Calculated properties

Within a mean-field microkinetic model on r2SCAN+rVV10//rev-vdW-DF2 (worse than guessing on published processes), plasma-free ALD of Rh metal on Rh(111) with [RhCl(PF3)2]2 and H2 (doses: 10 Pa for 2 s then 100 Pa for 10 s, with 5 s purges) (remark: this model missed its lab check; the slab's lower magnetic state isn't used; self-limited growth, with solid Rh2P favoured) is found to have a net Rh GPC at 300 °C of 4.4 atoms/nm².

Within optB86b-vdW on r2SCAN geometries, Be migration by the vacancy mechanism in PtAl2 in Fm-3m (on Al's site, paired with a vacancy of Al, rich limits set by the pure elements or spontaneous vacancies, ignoring other compounds) (remark: the same calculation in r2SCAN missed its lab check; diffusion in real samples may be far faster) is found to have a Pt-rich activation energy for diffusion via equilibrium vacancies of 1.94 eV and an Al-rich activation energy for diffusion via equilibrium vacancies of 3.26 eV.

An O atom (bonded to 1 In and 3 Zn; 3.91 Å from the defect) at an O vacancy (charge +2; the missing O was bonded to 2 In and 1 Zn; nearest metals Zn at 2.2 Å, In at 2.6 Å, In at 2.6 Å, Zn at 2.9 Å and In at 3.1 Å) in a-In–Ga–Zn–O with cation ratio In:Ga:Zn = 3:1:2 was studied in HSE06 on r2SCAN geometries (remark: such values missed their lab check; a learned potential made the glass), where its nuclear quadrupole coupling constant C_Q of ¹⁷O equals 3.62 MHz.

Within LC-ωPBE-D3(BJ)/SMD//B3LYP-D4 with no outer waters, the aqueous conversion of [Ta(C3H4O3)(OH)4]⁻ (distorted octahedral, singlet, ligand bound by 1 alcohol O and 1 carboxyl O) to [TaO(C3H4O3)(OH)2]⁻ (square pyramidal, singlet, ligand bound by 1 alcohol O and 1 carboxyl O) (balanced by liquid water; ligand, in any protonation state: L-lactate) (remark: not checked against measurements) is found to have a standard Gibbs energy change at 25 °C of 12.5 kJ mol⁻¹.